Calculated properties

1. Q³ α-cristobalite SiO$_2$(101) surface (4.9 SiOH nm⁻²), band of the O-H stretch of weakly hydrogen-bonded OH bonded to Si (the lower in wavenumber of 2 such; 2 modes per cell) at the reacting site before the step O-H* + Mo(NtBu)2(NMe2)2 → O-Mo(NtBu)2(NMe2)* + HNMe2, 1.6 nm² cell: DFT-PBEsol (remark: not checked against measurements) out-of-plane IR intensity per cell 29 km/mol
2. Si(100)-(2×1), with one H on each dimer atom, band of the bend of SiH bonded to three Si (2 modes per cell) at the reacting site before the step Si-H* + B2H6 → Si-B2H5* + H2, 1.2 nm² cell: DFT-PBEsol (remark: not checked against measurements; rough, from few k-points) per-cell infrared absorption intensity summed over x and y in the surface plane 580 km/mol